| Crystal | Symmetry | System | Functional | Remark | Substitution energy [eV] |
|---|---|---|---|---|---|
| Ga3Al4P4As3 | R3m | Te substituting for P (site 2 of 4), 1 in 12 | DFT-LDA | doubtful: it includes the strain energy of another functional's geometry | 1.27 |
| Ag2 Se4 Te1 | Pbam | substitutional vanadium impurity at the Te site, substitution level 1/4 | DFT (PBEsol) | - | -1.87 |
| L21 FeCo2Ge | - | point defect Pb(Fe), substitution level 1/8 | DFT (PBEsol) | - | 3.16 |
| Ca1 N4 P2 | Cc | point defect Sb(P) (site 2 of 2), substitution level 1/8 | DFT (PBEsol) | - | 4.12 |
| Cu3 Ga1 Ge4 La2 | P-4m2 | point defect In(Ge) (site 1 of 3), substitution level 1/16 | DFT-LDA | doubtful: it includes the strain energy of another functional's geometry | 0.26 |
| Al6Ge5 | R-3c | Ru substituting for Al, 1 in 24 | r2SCAN meta-GGA | - | 1.17 |
| Ti3MnRh2 | P4/mmm | Zr substituting for Ti (14-fold site), 1 in 12 | r2SCAN+SOC | - | 0.55 |
| Al2 As1 Ga2 N3 | P1 | point defect Si(As) (next to 1 Al and 3 Ga), substitution level 1/4 | SOGGA | doubtful: it includes the strain energy of another functional's geometry | 0.54 |
| As1 Co2 P1 Sr1 | I4mm | point defect Zn(Co), substitution level 1/10 | PET-OMat-S (machine-learned potential) | - | 1.16 |
| Pt2 S8 Se2 Sn3 | P3m1 | point defect As(S) (site 5 of 8), substitution level 1/24 | HSE06+D3(BJ) | doubtful: it includes the strain energy of another functional's geometry | 1.01 |
| Be1 Na1 Sb1 | P63/mmc | point defect Ge(Sb), substitution level 1/8 | LAK | doubtful: it includes the strain energy of another functional's geometry | 1.36 |
| Ge2 In1 Pd7 | Fmmm | point defect Sb(Ge), substitution level 1/6 | r2SCAN+SOC | doubtful: it includes the strain energy of another functional's geometry | 0.52 |
| Ag3 Al6 Zn2 | R-3m | point defect Sn(Al) (next to 9 Al and 3 Zn), substitution level 1/24 | PET-OMat-S (machine-learned potential) | - | 0.76 |
| Zr2TiS3Se3 | - | Sn substituting for Zr (next to 3 S and 3 Se) in a sheet, 1 in 6 | HSE06 hybrid DFT | doubtful: it includes the strain energy of another functional's geometry | 4.21 |
| antiferrodistortive SrTiO3 | - | point defect Li(Ti), substitution level 1/8 | DFT (PBEsol) | doubtful | 9.84 |
| Ba2 Bi1 Nb1 O6 | I4/m | point defect Ti(Nb), substitution level 1/4 | rVV10 | doubtful: it includes the strain energy of another functional's geometry | 0.37 |